DFT results

Within optB88-vdW//rev-vdW-DF2, the SiH3F* → SiH3* + F* elementary reaction on Si-terminated ZrSi2 ((021) facet, axes c < a < b) (remark: not checked against measurements) is found to have a reaction energy (each species adsorbed separately) of -0.99 eV.
Within HISS, an O vacancy–La complex (2 La in place of 2 neighbouring Hf) near the interface between monoclinic HfO2(001) and amorphous SiO2 (at a depth of 0.2 Å in monoclinic HfO2 from interface 1) (remark: one site in one model; the defect moves or rebonds away from this site; the same calculation in HSE06 missed its lab check) is found to have a transition level above valence band of monoclinic HfO2 (0/-2) of 5.26 eV.